DFT results

* SiH(GeH<sub>3</sub>)(OH)-H + CH3CO3H reaction in water (Si-H bond oxidation, SiGe cluster model), with 3 extra water molecules treated explicitly, 1 mol L⁻¹ etchant, oxidation via a multistep mechanism: ωB97M-V/SMD//B3LYP-D4 (remark: this method missed its lab check) gas-phase electronic energy term in the Gibbs free energy barrier ΔG‡ at 25 °C 43.5 kJ/mol, continuum solvation contribution to ΔG‡ at 25 °C 3.8 kJ/mol, zero-point energy contribution to the Gibbs free energy of activation at 25 °C 3.7 kJ/mol, thermal enthalpy contribution to ΔG‡ at 25 °C -1.9 kJ/mol, −TΔS‡ at 25 °C 56.8 kJ/mol
* H<sub>3</sub>PO<sub>4</sub>-assisted hydrolysis of the Si–Ge bond in the SiGe cluster model SiH(GeH<sub>3</sub>)(OH)-GeH<sub>3</sub> in aqueous solution, adduct-free direct pathway, 1 M etchant, 3 added explicit waters: ωB97M-V/SMD//B3LYP-D4 (remark: this method missed its lab check; ωB97M-V's barriers for Ge and SiGe are far above those from measured etch rates) gas-phase electronic energy term in the Gibbs free energy barrier ΔG‡ at 25 °C 53.9 kJ/mol, continuum solvation contribution to ΔG‡ at 25 °C -19.2 kJ/mol, zero-point energy contribution to the Gibbs free energy of activation at 25 °C 3.8 kJ/mol, thermal enthalpy contribution to ΔG‡ at 25 °C -2.9 kJ/mol, −TΔS‡ at 25 °C 61.7 kJ/mol